Calculated properties

According to SevenNet-l3i5 (machine-learned potential), Cr1 N2 Zr1 in P4/mmm has an elastic constant C44 of 59.71 GPa, a Voigt-Reuss-Hill Poisson ratio ν_VRH of 0.331, a polycrystalline longitudinal sound velocity of 7.265 km s⁻¹, a S-wave velocity of the polycrystalline material of 3.654 km s⁻¹ and a θ_D from the mean sound velocity of 549.5 K.
At the DFT-LDA level, Hf1 Mo1 N2 in P-6m2 shows a cell volume per atom of 10.3 Å³/atom.
At the DFT (PBEsol) level, PtNi3Si4 in R3 shows a heat of formation of -0.44 eV/atom.
At the r2SCAN meta-GGA level, Hf1 O6 Sn1 Sr2 in P4/mmm shows an electron effective mass of 0.33 m0.